Calculated properties

* (11-20) trigonal InGaSb2 surface (P3m1), t_film = 6.7 Å: PBE E_vac − E_VBM 4.73 eV
* SnHf2SiO8 (Pm): PBEsol mean atomic volume 11.2 Å3/atom
* Cr (Im-3m), Mo substituting for Cr, 1 in 32: PBE (remark: doubtful) electronic DOS in a window of about ±0.4 eV centered on the Fermi energy 0.779 states/eV per atom
* B20 CoSi (P213), neutral Co vacancy, 32-atom cell, Co-rich: LDA (remark: doubtful: it includes the strain energy of another functional's geometry) defect formation energy 1.93 eV
* (100) tetragonal Ni2MnGa surface (I4/mmm), t_film = 5.6 Å: PBEsol total magnetic moment per atom 1.07 μ_B/atom
* (001) tetragonal Li4NF surface (I41/a), t_film = 7.4 Å: PBEsol+D3 E_vac − E_VBM 2.07 eV
* (10-10) trigonal Ga5AlN6 surface (P31m), t_film = 14.4 Å: PBE average nearest-neighbor distance ⟨dNN⟩ 1.914 Å, vertical distance between the film's topmost and bottommost nuclei 12.89 Å, shortest interatomic distance 1.849 Å
* Ru4CoNiAl6 (Cmmm), (010) surface, 6.2 Å film: SevenNet-0 (machine-learned potential) surface energy γ 2.15 J m⁻²
* tetragonal Li4PH (I41/a): HSE06@PBE calculated smallest direct gap 2.419 eV
* (11-20) hexagonal hafnium monosilicide surface (P63/mmc), t_film = 3.7 Å: PBE work function φ 4.78 eV
* cubic ZnN2O6 (Pa-3), Au-for-Zn substitution, on 1 of 4 sublattice sites: PBEsol ⟨d⟩ from the doped site to its 6 NNs 2.341 Å, atomic volume change ΔΩ/Ω0 3.051 %
* (100) tetragonal Ag2NiSn surface (P4/nmm), t_film = 4.2 Å: PBE (remark: doubtful) electronic DOS in a window of about ±0.2 eV centered on the Fermi energy 0.713 states/eV per atom
* Ta2MoN3 (R32): PBE electronic DOS in a window of about ±0.4 eV centered on the Fermi energy 0.348 states/eV per atom
* rhombohedral BiSbBr6 (R3): PBE+D3(BJ) mean atomic volume 34.5 Å3/atom
* tetragonal CoNi4Al5 (P4/m): EAM (force field) second-order elastic constant C44 118.1 GPa
* monoclinic hafnium titanate (C2): PBEsol (remark: doubtful) shortest interatomic distance 1.880 Å
* monoclinic HfTi4N5 (C2/m), C-for-N substitution (next to 1 Hf and 5 Ti), on 1 of 15 sublattice sites: PBE electronic DOS in a window of about ±0.4 eV centered on the Fermi energy 0.375 states/eV per atom
* (111) cubic MnCo3 surface (Pm-3m), t_film = 5.9 Å: optB86b-vdW (remark: doubtful) calculated electronic band gap 0.00 eV
* Heusler VCo2Sn: PBEsol electronic DOS in a window of about ±0.4 eV centered on the Fermi energy 1.099 states/eV per atom, spin polarization near the Fermi level 24.46 %, maximum spin magnetic moment on a single atom 1.014 μB
* (010) orthorhombic Sn2Si3CGe4 surface (Imm2), t_film = 7.9 Å: PBE surface energy γ 0.81 J m⁻²
* rhombohedral GaAl3O6 (R3), neutral Ga vacancy defect, 40-atom simulation cell, with respect to the elemental phases: SevenNet-0 (machine-learned potential) defect formation energy 8.12 eV
* (010) orthorhombic SnHfS3 surface (Pnma), t_film = 7.4 Å: PBEsol E_vac − E_VBM 5.87 eV
* BaPbZrNbO6 (I4/mmm): PBE electronic DOS in a window of about ±0.4 eV centered on the Fermi energy 0.269 states/eV per atom
* WMoN2 (P63/mmc), (11-20) surface, 7.2 Å film: PW91 work function φ 4.24 eV